Computed values

Sn$_{2}$Te$_{2}$SeS (space group Pm); DFT-PBEsol (remark: doubtful: two programs disagree under PBEsol); Drude plasma energy ħω_p averaged over directions 2.764 eV
Hf3InB (space group Pm-3m); DFT-PBEsol; Drude plasma energy ħω_p averaged over directions 3.580 eV; orientationally averaged ρλ figure of merit 16.71 10⁻¹⁶ Ω m²; Poisson's ratio (Voigt–Reuss–Hill average) 0.219; v$_{L}$ (polycrystal) 4.691 km/s; speed of sound (shear waves, polycrystal) 2.815 km/s; Debye temperature from elastic constants 348.1 K
Ti3Ru (space group Fm-3m); DFT-PBEsol; Drude plasma energy ħω_p averaged over directions 5.934 eV; orientationally averaged ρλ figure of merit 5.215 10⁻¹⁶ Ω m²; energy relative to the Immm phase 117.0 meV/atom; Poisson's ratio (Voigt–Reuss–Hill average) 0.360; v$_{L}$ (polycrystal) 5.462 km/s; speed of sound (shear waves, polycrystal) 2.555 km/s
TaTi2W3 (space group Amm2); DFT-r2SCAN (remark: doubtful); Drude plasma energy ħω_p averaged over directions 5.467 eV
GaBNSb (space group P3m1); DFT-r2SCAN (remark: doubtful); Drude plasma energy ħω_p averaged over directions 2.704 eV; free-carrier plasma energy in the c direction 1.966 eV; ρλ product along [001] 78.94 10⁻¹⁶ Ω m²
Mo$_{2}$Nb (space group P4/mmm); DFT-r2SCAN; Drude plasma energy ħω_p averaged over directions 7.547 eV; in-plane Drude plasma frequency 7.737 eV; free-carrier plasma energy in the c direction 7.152 eV; orientationally averaged ρλ figure of merit 7.574 10⁻¹⁶ Ω m²; basal-plane ρλ 7.278 10⁻¹⁶ Ω m²; ρλ product along [001] 8.245 10⁻¹⁶ Ω m²
CaLaPt4 (space group F-43m); DFT-PBEsol; Drude plasma energy ħω_p averaged over directions 4.438 eV; orientationally averaged ρλ figure of merit 11.31 10⁻¹⁶ Ω m²; Poisson's ratio (Voigt–Reuss–Hill average) 0.315; v$_{L}$ (polycrystal) 4.203 km/s; speed of sound (shear waves, polycrystal) 2.186 km/s; Debye temperature from elastic constants 273.6 K
NiIn4 (space group Pm-3m); DFT-PBEsol; Drude plasma energy ħω_p averaged over directions 6.658 eV; orientationally averaged ρλ figure of merit 10.13 10⁻¹⁶ Ω m²; Poisson's ratio (Voigt–Reuss–Hill average) 0.352; v$_{L}$ (polycrystal) 3.459 km/s; speed of sound (shear waves, polycrystal) 1.651 km/s; Debye temperature from elastic constants 192.1 K
ZnZr$_{3}$C (space group Pm$\bar{3}$m); DFT-PBEsol; Drude plasma energy ħω_p averaged over directions 3.840 eV; orientationally averaged ρλ figure of merit 15.53 10⁻¹⁶ Ω m²; Poisson's ratio (Voigt–Reuss–Hill average) 0.230; v$_{L}$ (polycrystal) 6.388 km/s; speed of sound (shear waves, polycrystal) 3.784 km/s; Debye temperature from elastic constants 477.4 K
Al$_{3}$Si (space group Pm$\bar{3}$m), at the lattice parameters of Al$_{3}$Ge; DFT-PBEsol; Drude plasma energy ħω_p averaged over directions 11.74 eV; orientationally averaged ρλ figure of merit 5.228 10⁻¹⁶ Ω m²
Y$_{4}$O (space group Pm$\bar{3}$m), at the lattice parameters of La$_{4}$O; DFT-r2SCAN; Drude plasma energy ħω_p averaged over directions 3.312 eV; orientationally averaged ρλ figure of merit 12.46 10⁻¹⁶ Ω m²
Zn$_{2}$CaGe$_{2}$ (space group C2/m); DFT-PBEsol (remark: doubtful); Drude plasma energy ħω_p averaged over directions 2.298 eV